DFT results

We ran r²SCAN (our DFT code, free layers: 2, k points: 12, layers: 6, spin orbit: False) on the +1%-strained Re(1 ML)/W(110) surface with adsorbed oxygen and found that its E_ads(O) from 1/2 to 1 ML is -2.95 eV. When O on Pt(111) under +7% strain is calculated with HSE06 (our DFT code, free layers: 4, k points: 12, layers: 7), the E_ads(O) from 1/2 to 1 ML is -0.15 eV. When the -3%-strained Hf(1 ML)/Zr(0001) surface with adsorbed oxygen is calculated with the mean of r²SCAN and BEEF-vdW, the E_ads(O) from 1/2 to 1 ML is -5.28 eV and the energy change ΔE for reversing the order of the top two layers beneath an oxygen adlayer is 0.071 eV/atom. When the +3%-strained Cu(1 ML)/Ru(0001) surface with adsorbed oxygen is calculated with HSE06 (VASP), the E_ads(O) from 1/2 to 1 ML is 0.99 eV. We ran the mean of r²SCAN and BEEF-vdW on the +1.3%-strained Os(1 ML)/Ru(0001) surface with adsorbed oxygen and found that its E_ads(O) from 1/2 to 1 ML is -1.54 eV and its energy change ΔE for reversing the order of the top two layers beneath an oxygen adlayer is -0.18 eV/atom. We ran HSE06 (VASP, free layers: 2, k points: 12, layers: 4) on oxygen on a monolayer of Tc on Ir(111) and found that its E_ads(O) from 1/2 to 1 ML is -3.06 eV. When O on Ni(111) under +5% strain is calculated with BEEF-vdW (Quantum ESPRESSO, free layers: 2, k points: 12, layers: 4), the E_ads(O) from 1/2 to 1 ML is -0.34 eV. We ran r²SCAN (our DFT code, cutoff ev: 700, free layers: 2, k points: 12, layers: 4) on O/Os/Ir/Os(0001) at +2% strain and found that its E_ads(O) from 1/2 to 1 ML is -1.94 eV.